Simulation summary

Cu (space group Fm-3m, cubic); RPBE (remark: not checked against measurements); Cu Frenkel pair formation energy (defects far apart): 3.87 eV